Computed values

Si dangling bond back-bonded to one Ge, one O and one Si near the interface of HfO2/SiO2 on Si0.75Ge0.25(001) pseudomorphically strained to Si, 0.6 Å into the Si0.75Ge0.25 from interface 1, the upper (001) face of Si0.75Ge0.25 against SiO2, total charge 0, reaction: Si• + H2S → Si-SH + H by HISS (remark: one path at one site in one model; the released atom ends up bonded, not free; an end point may not be fully relaxed; the path dips below its end; not checked against measurements) → relative energy of the final state (zero: separated neutral dangling bond and H2S gas molecule) 1.04 eV
single W adatom at a densely packed step edge of Cu(100) by r2SCAN+rVV10 (remark: the adatom is metastable, as it's lower once it enters or rearranges the surface; functionals disagree on its spin) → ΔE(terrace → step foot) -0.766 eV
B_Ti in C49-TiSi2(021) (Si termination, site depth 4.2 Å), axes a < c < b, B relaxes off the site by rev-vdW-DF2 (remark: the real surface would probably be partly covered by its own adatoms; metastable, as a structure with a displaced host atom lies lower) → vertical offset of B above the highest atoms of the clean substrate -2.88 Å, off-site displacement of B 1.47 Å, d_min(B–Si) 1.96 Å, d_min(B–Ti) 2.24 Å, atoms-in-molecules (AIM) charge of boron -1.62 e, maximal displacement magnitude among host atoms 0.18 Å
octafluorocyclobutane adsorbed on TiN(111), with a full layer of O in the places of the next N, and H on one O in three, associative (non-dissociative) adsorption at 1.08 nm⁻² by r2SCAN+rVV10 (remark: not checked against measurements; an idealized termination) → binding energy to the surface (negative if bound) -0.49 eV
gaseous Fe(OH)2, name: dihydroxoiron by PBE0-D3(BJ)//ωB97X-D3(BJ) (remark: not checked against measurements) → vertical ionization energy 9.25 eV, adiabatic IE 8.97 eV, vertical electron affinity (VEA) 0.80 eV, electron affinity E(optimized neutral) − E(optimized anion) 0.96 eV, first VDE of the corresponding monoanion 1.09 eV
Mg-doped wurtzite BeO with Mg on 25% of cation sites, fully relaxed Be36Mg12O48 supercell, one special quasi-random structure by r2SCAN+rVV10 (remark: not checked against measurements) → open-circuit longitudinal sound velocity along the c axis 10.52 km s⁻¹
amorphous Ga-Zn oxide (Ga:Zn = 1:5), Zn atom (neighbours O at 1.96, 2.02 and 2.15 Å; H at 1.62 Å; nearest metal Zn at 2.81 Å; 1.62 Å from the defect) at interstitial H (charge -1; as H on metal; nearest metals Zn at 1.6 Å, Zn at 1.7 Å, Zn at 2.2 Å, Zn at 2.8 Å and Zn at 3.2 Å) by HSE06 on r2SCAN geometries (remark: such values missed their lab check; a learned potential made the glass; usually not the lowest form at this charge; includes a lasting rearrangement of the glass) → C_Q(⁶⁷Zn) -21.1 MHz, η (EFG) 0.65
interstitial hydrogen in amorphous InGaZnO4, charge: 0, H–Zn bond: 1.69 Å, H–Ga bond: 2.18 Å, nearest O to H: 2.23 Å by DFT-r2SCAN (remark: a learned potential made the glass) → net charge on H by Bader partitioning -0.15 e
the reaction CH3C(O)CHCHCHCH* → CH3C(O)CHCCHCH* + H* on Ir(111) by optB88-vdW//rev-vdW-DF2 (remark: not checked against measurements) → reaction energy with each species adsorbed separately -0.23 eV
Y2Si2O7 glass, reaction Si-O + H2O → Si-OH + H-O of one molecule with one Si-O bond, at the bond with the lowest-energy activated complex found by rev-vdW-DF2 on r2SCAN+rVV10 geometries (remark: barely checked against measurements; a learned potential made the glass; probably about 0.2 eV too low, to judge by coupled cluster on molecules; the search is unsure in glasses with a metal; the molecule may have easier ways to react; the attacked bond doesn't fully break; a higher saddle may lie on the way; includes the molecule's move from another atom, where it may react more easily) → activation barrier ΔE‡ referenced to the molecule's most stable precursor state at the bond 0.97 eV
the second transition state in the aqueous cleavage of the Si-N bond of Si(NH2)2F-NHSiH3 (a cluster model of silicon nitride) by F⁻, 3 further explicit waters, etchant at 1 mol/L, associative path; at this point: 2 H transfers by ωB97M-V/SMD//B3LYP-D4 → Wiberg index of the scissile Si–N bond to the leaving group 0.74, net atomic charge of the silicon centre from intrinsic atomic orbitals 1.81 e, IAO-derived partial atomic charge on the N being displaced -1.18 e
free-standing (011) slab of polar orthorhombic (Pca21) Hf0.5Zr0.5O2 with 4 cation layers, polar direction c, Hf/Zr/Hf/Zr plane sequence, per 37 Å² cell the positive face gains 1 F⁻ and the negative face has as many O replaced with F by r2SCAN+rVV10 (remark: not checked against measurements) → mean bond length of F bound to 1 cation (at the polarization's positive face) 1.90 Å, mean Bader charge of F bound to 1 cation (at the polarization's positive face) -0.69 e, average bond length of 2-fold coordinated O at the positive polar surface 1.98 Å, mean QTAIM charge of O with 2 nearest-neighbour cations at the polarisation's positive face -1.24 e, average bond length of 3-fold coordinated O at the positive polar surface 2.09 Å, mean QTAIM charge of O with 3 nearest-neighbour cations at the polarisation's positive face -1.29 e